We ran PBE on the point defect Mn(Li) in H1 Li1 in R-3m (under -2.4% of biaxial strain in the (111) plane, 1 in 16) (remark: doubtful: it includes the strain energy of another functional's geometry) and found that its substitution energy is 1.8 eV.
When a 2D sheet of Mo1 S2 Te2 W1 is calculated with PBE, the enthalpy of mixing from the two-dimensional end members WMoS4 and WMoTe4 of the same structure type is 10.41 meV/atom.